Simulation summary

amorphous indium gallium oxide with an atomic In:Ga ratio of 1:2, O atom (bonded to 1 In and 2 Ga; 2.80 Å from the defect) at an O vacancy (charge 0; the missing O was bonded to 2 In and 1 Ga; nearest metals Ga at 1.5 Å, In at 1.8 Å, In at 2.3 Å, Ga at 3.4 Å and Ga at 3.4 Å); HSE06 on r2SCAN geometries (remark: such values missed their lab check; a learned potential made the glass); C_Q(¹⁷O): 6.26 MHz
germanium-doped InSb (F-43m) with a dopant concentration of 9.0×10²⁰ atoms/cm³ (6.25% of the indium replaced), ordered array of neutral impurities with -43m local symmetry, at the pure host's r2SCAN+rVV10 lattice parameters; r2SCAN meta-GGA (remark: not checked against measurements); avg. NN bond length at the Ge atom: 2.737 Å; displacement of the Ge atom from its ideal lattice site: 0.00 Å; mean nearest-neighbour distance at the substitution site in the pristine host: 2.824 Å
the aqueous cleavage of the Cd-Se bond of Cd(OH)(H2O)2-SeH (a cluster model of CdSe) by HF, 3 further explicit waters, etchant at 1 mol/L, an alternative to the lowest path found, direct path with no adduct; LC-ωPBE-D3(BJ)/SMD//B3LYP-D4 (remark: this method missed its lab check; the metal has fewer neighbors than in many solids, so may react far more easily than its film; the metal may hold too few waters; ωB97M-V's barriers on metals are below measured ones); activation free energy at 25 °C (largest rise from the reactants or any earlier minimum): 65.7 kJ/mol
α-quartz SiO2(0001) with 9.7 geminal silanols per nm², after replacing 9.7 OH per nm² by Cl, reaction OH(surface) + HCl(g) → Cl(surface) + H2O(g), 1.44 nm² cell; r2SCAN+rVV10 (remark: not checked against measurements; a rebuilt layer, which a real surface needn't reach); mean differential reaction energy over the range from zero to this coverage: 0.48 eV; average reaction energy from 6.3 per nm² to this coverage: 0.52 eV